rev-vdW-DF2 run on InAl4Sb5 in I-4m2, (100) surface, 8.8 Å film finished: theoretical Eg = 0.72 eV
HSE06 hybrid DFT run on CeAgSi2 in Cmcm finished: theoretical Eg = 0.00 eV
HSE06 hybrid DFT run on LaTa2Fe3 in P4/mmm, (110) surface, 6.4 Å film finished: theoretical Eg = 0.00 eV
DFT-LDA run on Ta2NbRu in Fm-3m finished: theoretical Eg = 0.00 eV
HSE06 hybrid DFT run on AuSnAs, (11-20) film, about 8 Å thick (on the ordered crystal's own axes), with Li for the outermost Au finished: theoretical Eg = 0.00 eV
HSE06 hybrid DFT run on (100) SrAu2SnS4 surface in I222, d_slab = 16.2 Å finished: theoretical Eg = 2.01 eV
DFT (PBEsol) run on (100) Hf2Al surface in I4/mcm, d_slab = 6.8 Å finished: theoretical Eg = 0.00 eV
revTPSS run on (110) In2PAs surface in Pmn21, d_slab = 8.2 Å finished: theoretical Eg = 0.87 eV
HSE12s run on Fe2Pd6Ag, (001) film, about 8 Å thick (on the ordered crystal's own axes) finished: theoretical Eg = 0.00 eV
HSE06 hybrid DFT run on Zr4NiZn3 in P4/mmm, (110) surface, 11.5 Å film finished: theoretical Eg = 0.00 eV
DFT (PBEsol) run on (100) UCoP2 surface in P4/nmm, d_slab = 7.3 Å finished: theoretical Eg = 0.00 eV
PBEsol+DMFT run on iron disilicide, (110)-oriented slab, ≈8 Å thick, Fe → Co substitution at the outermost Fe sites finished: theoretical Eg = 0.00 eV
HSE06 hybrid DFT run on Ga4Al2As3P3 in C2 finished: theoretical Eg = 2.05 eV
r²SCAN0 run on RbNaPb2SbAs in Cm finished: theoretical Eg = 1.14 eV
HSE06 hybrid DFT run on (110) Ca2Mg3Y surface in P4/mmm, d_slab = 10.8 Å finished: theoretical Eg = 0.00 eV
HSE06 hybrid DFT run on (110) Mg5Rh4In surface in P4/mmm, d_slab = 6.6 Å finished: theoretical Eg = 0.00 eV
mBEEF run on (110) Y2CuGa surface in P4/mmm, d_slab = 12.1 Å finished: theoretical Eg = 0.00 eV
HSE06 hybrid DFT run on BaAg2Al2 in P4/nmm, (100) surface, 4.6 Å film finished: theoretical Eg = 0.00 eV
r2SCAN meta-GGA run on RbLiO in Pnma finished: theoretical Eg = 3.01 eV
DFT (PBEsol) run on (001) PtBiSb surface in P213, d_slab = 13.2 Å finished: theoretical Eg = 0.00 eV
HSE06 hybrid DFT run on BaPd4B in Pnma, (001) surface, 17.9 Å film finished: theoretical Eg = 0.00 eV
DFT-LDA run on (110) Mg4Sc3Ag surface in P4/mmm, d_slab = 7.4 Å finished: theoretical Eg = 0.00 eV
r²SCAN+D3(BJ)-ATM run on SrRhAuGa2 in P4/nmm finished: theoretical Eg = 0.00 eV
HSE06 hybrid DFT run on K4Zn2PbSn in Amm2 finished: theoretical Eg = 0.58 eV